Calculations on an O atom (of a hydroxyl; neighbours Ga at 1.87 Å (which has 4 O), Ga at 2.06 Å (5 O); H at 0.972 Å; 0.97 Å from the defect) at interstitial H (charge +1; as a hydroxyl; nearest metals Ga at 2.4 Å, Ga at 2.5 Å, Ga at 2.6 Å, Ga at 2.8 Å and Ga at 3.1 Å) in amorphous In-Ga-O with In:Ga = 1:5 with r2SCAN meta-GGA (remark: not checked against measurements; a learned potential made the glass; includes a lasting rearrangement of the glass; without the cell's charged background, about 0.2 eV higher per unit of positive charge; with the core hole its sign may differ) yield an O 1s BE shift (initial state only) vs. mean O BE of the defect-free film of 0.38 eV and an initial-state contribution to the O 1s binding energy shift, referenced to the same atom with no defect present of 0.52 eV. With DD-PBE0 on HSE06 geometries, we obtain for Ca on Y's site next to Ca on Y's site in cubic Y2O3 (Ia-3) (charge -1, spin 1/2, on the Y site with 6 O at a mean 2.28 Å and the Y site with 6 O at a mean 2.28 Å, about C1 symmetry, nucleus: Ca with 6 O at 2.30 to 2.49 Å, part of the defect, 2.49 Å from the atom with the most spin) (remark: this charge is never the stable one) a C$_{Q}$(⁴³Ca) of -4.08 MHz and a net unpaired spin inside the atomic Voronoi polyhedron of -0.003 electrons. Calculations on a surface Ru atom (bonded to H, O and 9 Ru; 1.1 Å below the adsorbate-free surface's top heavy atom; one of 2 alike) beside reacted SiH2(NHtBu)2 (split into C8H20N2Si (on O and Ru) and 2 × H (on Ru)) on Ru(0001), with a quarter layer of O in hcp hollows (2×2) (coverage 0.57 per nm²) with r2SCAN+rVV10 (remark: other products may be lower) yield a bonded Ru–H distance of 1.87 Å, a bonded Ru–O distance of 2.01 Å, a Ru-Ru bond length (min) of 2.60 Å and a longest Ru-Ru bond distance of 2.84 Å. Calculations on Cl adsorbed on clean AlN(10$\bar{1}$0), coverage 8.6 nm⁻² (0.93 nm² cell) with RPBE//r2SCAN+rVV10 (remark: a rebuilt layer, which a real surface needn't reach) yield a vacuum potential energy step change from the unmodified surface, relative to the deep-slab potential of 1.74 eV. Calculations on an extra Nb atom in hydrogenated amorphous silicon nitride (SiN:H) with 20% H (mean over cells' lowest sites) with DD-PBE0 on r2SCAN geometries (remark: not checked against measurements; the glass is a bond-switching model; the guest binds to a flaw of the glass in some cells) yield a charge-state transition level (+4/+3) referenced to the VBM of 0.85 eV and a charge-state transition level (+3/+2) referenced to the VBM of 1.83 eV. With HSE06 on r2SCAN geometries, we obtain for a Zn atom (bonded to 5 O; to 4 O without the defect; 3.74 Å from the defect) at interstitial H (charge -1; as a hydroxyl; nearest metals Zn at 2.4 Å, Ga at 2.4 Å, Zn at 2.5 Å, Zn at 2.7 Å and Zn at 2.7 Å) in amorphous Ga-Zn-O with Ga:Zn = 1:5 (remark: such values missed their lab check; a learned potential made the glass; metals trap two of the electrons, and in HSE06 such forms are almost never as stable as charge +1; includes a lasting rearrangement of the glass) a zinc-67 quadrupolar coupling C_Q of 16.3 MHz. Calculations on an O atom (bonded to 1 In and 3 Zn; 2.75 Å from the defect) at interstitial H (charge +1; as a hydroxyl; nearest metals Zn at 2.3 Å, Zn at 2.4 Å, In at 2.7 Å, Zn at 2.9 Å and In at 2.9 Å) in amorphous In-Zn-O with In:Zn = 2:1 with HSE06 on r2SCAN geometries (remark: such values missed their lab check; a learned potential made the glass) yield a ¹⁷O quadrupole coupling C_Q (eQV_zz/h) of 4.46 MHz. Calculations on a Ge atom occupying a La lattice site next to a Si atom occupying a La lattice site in hexagonal La$_{2}$O$_{3}$ (P$\bar{3}$m1) (charge 0, atom: O with 1 Si at 1.64 Å and 3 La at 2.53 to 3.26 Å, 1.6 Å from the defect) with r2SCAN meta-GGA yield a net Bader charge on O in the ground state of -1.56 e and a defect-induced change in the Bader charge on oxygen of -0.19 e. Calculations on one NH3 molecule in As$_{2}$Se$_{3}$ (amorphous) (at one cell's bottleneck, centred 2.09 Å from the nearest atom of the undisturbed glass, closest contact N to As 2.48 Å, at the transition state) with r2SCAN+rVV10 (remark: a learned potential made the glass; a lower path may be missing) yield a highest harmonic frequency of the guest (host atoms fixed) of 3550 1/cm, a 2nd highest guest harmonic frequency in the frozen-host approximation of 3530 1/cm, a 3rd highest harmonic frequency of the guest (host atoms fixed) of 3400 1/cm, a harmonic vibrational frequency of the guest's 4th highest mode with the glass atoms frozen of 1600 1/cm, a harmonic vibrational frequency of the guest's 5th highest mode with the glass atoms frozen of 1580 1/cm and a harmonic vibrational frequency of the guest's 6th highest mode with the glass atoms frozen of 1090 1/cm. Calculations on Ga at a substitutional site next to Se at a substitutional site in Si (charge 0, spin 1/2, about C3v symmetry, nucleus: Ga with 3 Si at 2.38 Å and 1 Se at 2.63 Å, part of the defect, 4.11 Å from the atom with the most spin) with DD-PBE0 on HSE06 geometries (remark: probably depends on the cell's size; the isotropic part lacks core polarization) yield an isotropic hf interaction constant a of ⁶⁹Ga of 7.35 MHz and a dipolar hyperfine coupling T(⁶⁹Ga) (A∥ = A$_{iso}$ + 2T) of 6.03 MHz. With r2SCAN ΔSCF on r2SCAN+rVV10 geometries, we obtain for an N atom (bonded to 2 C and Ta; accepting an H bond from O; one of 3 alike) of intact adsorbed Ta(NtBu)(NMe2)3 on hydroxylated alpha-phase Al$_{2}$O$_{3}$ (0001) with 15.3 × 10¹⁴ bridging OH groups per cm² (coverage 0.73 per nm²) (remark: not checked against measurements) a core-level N 1s binding-energy shift (relative to N bonded to 2 C and Ta in gaseous Ta(NtBu)(NMe2)3) of -0.87 eV, an initial-state part of the N 1s shift (relative to N bonded to 2 C and Ta in gaseous Ta(NtBu)(NMe2)3) of -0.04 eV and a final-state (screening) part of the N 1s shift (relative to N bonded to 2 C and Ta in gaseous Ta(NtBu)(NMe2)3) of -0.83 eV. Calculations on vanadium (V, which isn't a vacancy) on Hf's site in monoclinic HfO2 (P21/c) (charge -1, spin 1, about C1 symmetry, nucleus: O with 3 Hf at 2.12 to 2.22 Å and 1 V at 2.15 Å, 2.15 Å from the atom with the most spin) with HSE06 hybrid DFT yield an oxygen-17 hyperfine interaction tensor eigenvalue closest to zero of -0.59 MHz, a ¹⁷O A-tensor eigenvalue of intermediate magnitude of 1.77 MHz, an oxygen-17 hyperfine interaction tensor eigenvalue farthest from zero of 4.12 MHz and a core correction A$_{1c}$ to the ¹⁷O Fermi-contact hyperfine coupling of -0.21 MHz. Calculations on the gas-phase oxidative addition Pt(CH3)2(cod) + H2S → PtH(CH3)2(cod)(SH) (cod: 1,5-cyclooctadiene) with transition-state theory with Eckart tunneling on PW6B95-D3(BJ)//ωB97X-D3(BJ) (remark: the same calculation in ωB97M-V missed its lab check on rates; part of the path wasn't followed, so the barrier may be higher; may be far slower at low pressure) yield a log₁₀ of the second-order rate constant (cm³ molecule⁻¹ s⁻¹) in the infinite-pressure limit at 100 °C of -26.3, a log₁₀ of the second-order rate constant (cm³ molecule⁻¹ s⁻¹) in the infinite-pressure limit at 200 °C of -23.7, a log₁₀ of the second-order rate constant (cm³ molecule⁻¹ s⁻¹) in the infinite-pressure limit at 300 °C of -21.9 and a log₁₀ of the second-order rate constant (cm³ molecule⁻¹ s⁻¹) in the infinite-pressure limit at 400 °C of -20.6. With HSE06 hybrid DFT, we obtain for low-density amorphous InGaZnO$_{4}$ (mass density 4.75 g/cm³) containing an O_i defect (at a site where it rests at charge 0 as a peroxide ion, with O bonded to Zn at 1.92 Å, In at 2.20 Å, and O bonded to In at 2.14 Å, In at 2.31 Å) (remark: a learned potential made the glass; not checked against measurements, and a related check on crystals missed; a single hole may be bound too weakly; one site in one model; includes a lasting rearrangement of the glass) a charge-state transition level (−1/−2) under the CBM of 1.36 eV and a charge-state transition level (−1/−2) referenced to the VBM of 1.40 eV. Calculations on the reaction AlH3(N(CH3)3)* → AlH3* + N(CH3)3* on Al-terminated γ-TiAl(110) precovered with 3.7 N(CH3)2 per nm² (1.37 nm² cell) with harmonic transition-state theory on rev-vdW-DF2 (remark: this method missed its lab check on clean surfaces' barriers; the layer rearranges into a higher form than its reference, and a lower one may exist; an adsorbed state may be short-lived; the barrier may be far too high, as the path may not begin at the reactant's lowest pose; the barrier may be far too high, as the top wasn't joined to the reactant; no saddle, as the path falls straight to the products; may be too fast, as any rise to the separated fragments isn't counted) yield a log10 k$_{fwd}$ (s⁻¹) at 200 °C of 6.4, a log10 k$_{fwd}$ (s⁻¹) at 300 °C of 7.5 and a log10 k$_{fwd}$ (s⁻¹) at 400 °C of 8.2. Calculations on the reaction PH2* → PH* + H* (decomposition of an adsorbed fragment; the group's H moves to a surface C atom that is bonded to its site) at the two atoms of one dimer (C-PH2 and bare C) on otherwise H-covered diamond(001)-2×1 (1.01 nm² cell) with transition-state theory on r2SCAN+rVV10 (remark: this method missed its lab check on barriers) yield a log10 of the rate constant in s⁻¹ at 700 °C of 9.8, a log10 of the rate constant in s⁻¹ at 900 °C of 10.3 and a log10 of the rate constant in s⁻¹ at 1100 °C of 10.7. With harmonic transition-state theory on rev-vdW-DF2, we obtain for the conversion of surface-bound HCOOH to surface-bound HCOO and one H adatom on Ir(111) with acac preadsorbed at an areal density of 3.1 nm⁻² (1.61 nm² cell, acac: acetylacetonate) (remark: this method missed its lab check on clean surfaces' barriers; the layer has a lower arrangement that the search missed; counts from the reactant's rearranged layer; the top may be too high, as its layer is in a higher form than the reactant's; the search may have missed a lower arrangement of the layer; any barrier to entering the layer is left out) a log10(reaction probability per collision from the gas) at 300 °C, site blocking by the layer ignored of -4.8. Calculations on a Zn atom (bonded to 4 O; 3.45 Å from the defect) at interstitial H (charge +1; as a hydroxyl; nearest metals Zn at 2.3 Å, Zn at 2.5 Å, Ga at 2.6 Å, Zn at 2.8 Å and Zn at 2.9 Å) in amorphous Ga-Zn oxide (Ga:Zn = 1:2) with r2SCAN meta-GGA (remark: such values missed their lab check; a learned potential made the glass) yield a zinc-67 quadrupolar coupling C_Q of 21.1 MHz and an asymmetry parameter of the nuclear quadrupole interaction of 0.37. Calculations on randomly placed Ge atoms on W sites in W (Im-3m) (3.0 per 100 lattice sites) with LDA on PBEsol geometries yield a DOS at E$_{F}$ of 0.45 states/(eV atom). Calculations on the etch step *Ge + *OH + HBr(g) → *Ge-Br + H2O(g) (HBr turning OH into H2O; once the site has reacted with 1 HBr) on rutile-structured GeO$_{2}$ (110) surface without adsorbates (1.07 nm² cell) with HSE06-D3(BJ)//r2SCAN+rVV10 (remark: not checked against measurements; a better way to the gas may need less; sensitive to the slab's thickness) yield a desorption energy of the gas-phase product of 2.07 eV. Calculations on a Ga atom (bonded to 4 O at 1.80 to 1.95 Å) in amorphous In-Ga-Zn oxide (In:Ga:Zn = 1:2:1) (defect-free, quenched sample 7) with HSE06 on r2SCAN geometries (remark: such values missed their lab check; a learned potential made the glass) yield a ⁷¹Ga C_Q of -21.2 MHz. With transition-state theory on r2SCAN+rVV10, we obtain for isolated B adatom on an h-BN monolayer (remark: this method missed its lab check on barriers) a hopping rate per path in the easiest direction at 25 °C of 2e+08 s⁻¹, a hopping rate per path in the easiest direction at 100 °C of 1.9e+09 s⁻¹, a hopping rate per path in the easiest direction at 250 °C of 2.5e+10 s⁻¹ and a hopping rate per path in the easiest direction at 400 °C of 1.1e+11 s⁻¹. Calculations on HBr adsorbed on bare tetragonal SrTiO3(001), SrO-ended (coverage 0.83 per nm², reacted: split into Br (on Sr) and H (on O), 1 Br-H bond opened) with RPBE-D3//r2SCAN+rVV10 (remark: not checked against measurements; the real surface's reconstruction is left out; other products may be lower) yield a reactive adsorption energy from the gas (negative if exothermic) of -2.83 eV. Calculations on Au_i in amorphous SiO$_{2}$ (charge +3, Fermi level at mid-gap, mean over cells' lowest sites) with HSE06 on r2SCAN geometries (remark: not checked against measurements; a learned potential made the glass; charge or spin leaves the guest in some cells; an electronic state is unsure; this method may prefer other sites) yield a solution energy relative to a free gold atom of 7.99 eV. Calculations on gaseous Ru(PF3)2 (name: bis(trifluorophosphine)ruthenium) with binary-encounter-Bethe (BEB) theory on G0W0 levels//ωB97X-D3(BJ) (remark: not checked against measurements; a ground state's spin is unsure) yield a total electron ionization cross section at 50 eV of 16.2 Å², a total electron ionization cross section at 70 eV of 18.2 Å², a total electron ionization cross section at 100 eV of 18.7 Å², a total electron ionization cross section at 200 eV of 16.4 Å², a total electron ionization cross section at 500 eV of 10.4 Å² and a total electron ionization cross section at 1000 eV of 6.55 Å². Calculations on a surface In atom (bonded to 3 P, and to O of the adsorbate; 0.4 Å below the adsorbate-free surface's top heavy atom) beside intact adsorbed RuO4 on bare InP (110) substrate (coverage 0.68 per nm²) with PBEsol ΔSCF on r2SCAN+rVV10 geometries (remark: its lab check passed, but had no case like this; partly dissociated, with a bond stretched by over 18%; at best metastable, as a reacted form is lower) yield an In 3d5/2 chemical shift referenced to the substrate's own In 3d5/2 line of -0.16 eV. With G0W0@ωB97X-D3(BJ)//ωB97X-D3(BJ), we obtain for gaseous ReO(OMe) (name: methoxooxorhenium) (remark: not checked against measurements) a BE of occupied level 13 (levels counted from the highest, degeneracies grouped) of 31.8 eV. Calculations on Al diffusing by the vacancy mechanism in TaN (P$\bar{6}$2m) (on Ta's site, paired with a vacancy of Ta) with r2SCAN meta-GGA yield a Bader atomic charge of aluminum in the transition-state configuration of 2.42 e, a local magnetic moment on Al in the transition state of 0 μB, a relaxation volume ΔV$_{rel}$ at the transition state of -1.9 Å3 and a d$_{min}$(Al-N) at the TS of 1.91 Å. With PBEsol on r2SCAN+rVV10 geometries, we obtain for a (001)-oriented ferroelectric KNbO$_{3}$ film (P4mm) sandwiched between short-circuited nickel-terminated NiAl(001) electrodes (16 cation planes thick, ending in NbO2 below and KO above, CsCl-type NiAl strained to fit the film, abrupt single-domain model, polarized toward the top interface) (remark: not checked against measurements; sensitive to the k-mesh; carriers spilled into the film in r2SCAN+rVV10, so barriers and fields reflect a pinned band edge, not the interface) an out-of-plane internal field E$_{int}$ in the film (positive if parallel to the polarization) of -0.4 MV/cm. Calculations on a F atom occupying an As lattice site in Al$_{3}$InAs$_{4}$ (P$\bar{4}$3m) (an ordered alloy) with r2SCAN with HSE06 band edges yield a charge-state transition level (+2/0) referenced to the VBM of 0.61 eV and a charge-state transition level (+2/0) under the CBM of 1.54 eV. With ωB97M-V/SMD//B3LYP-D4, we obtain for aqueous-phase rupture of the Zr–N linkage in Zr(OH)$_{3}$-NHZr(OH)$_{3}$, a molecular model of surface-oxidised zirconium nitride, by HF together with H$_{3}$O⁺ (3 further explicit waters, etchant at 1 mol/L, its parts already together, a path on which the metal first binds the new group) (remark: this method missed its lab check; includes the metal's uptake of water; the metal may hold too few waters; forms with a further bridge, which can be much lower, were left out) an electronic energy of TS2 (Zr–N bond cleavage and 2 H transfers) relative to separated reactants of -270.6 kJ/mol. With PBEsol on HSE06 geometries, we obtain for a Ga vacancy next to interstitial H in GaP (charge 0, spin 1, about C3v symmetry) a N↑ − N↓ summed over all Ga atoms of 0.23 electrons, a N↑ − N↓ summed over all H atoms of 0.03 electrons and a N↑ − N↓ summed over all P atoms of 1.74 electrons.